Simulation summary

Formula & Space group & System & Functional & Remark & Result \\
\hline
ScAlIn$_2$O$_6$ & R3 & - & PBE & - & average electron effective mass 0.32 m_e \\
BiAlPAs & P3m1 & - & PET-OMAD-S (machine-learned potential) & without LO-TO splitting & highest optical phonon frequency at Γ 364 cm^-1 \\
Ni$_3$RhAl$_4$ & Im$\bar{3}$m & - & PBE & - & calculated E$_{gap}$ 0.0 eV \\
ScBa$_2$BiO$_6$ & P4/mmm & P4/mmm order with 67% unlike pairs & r2SCAN & - & crystallographic density D$_x$ 6.967 g/cc; average nearest-neighbor distance ⟨d$_{NN}$⟩ 2.263 angstrom; lattice parameter a 5.931 angstrom; c lattice constant 4.232 angstrom \\